Calculated properties

[r2SCAN] cubic calcium hydride (CaH₂) [Fm3̄m]: E_form = -0.64 eV atom⁻¹ [experiment: CaH2 (Pnma): formation enthalpy = -0.629 eV/atom (298 K)]
[B3LYP] hexagonal MoVTe₄ [P6̄m2], [11̄00] axis strained by -4.5%, remaining dimensions unchanged: calculated VBM–CBM gap = 1.13 eV